Computed values

triclinic CoO(CO2)F (P-1); r2SCAN+U+rVV10; density: 3.20 g/cm³; energy above competing phases: 164 meV/atom
monoclinic bismuth iron molybdenum oxide Bi2FeMoO7 (Cc), (110) surface plane; r2SCAN+rVV10; surface energy: 0.77 J/m2